According to PBEsol, Si: the Si(001) surface with 1 Ge and 3 H added, structure 67297d has a relative energy (starting structure = 0) of -0.06 eV.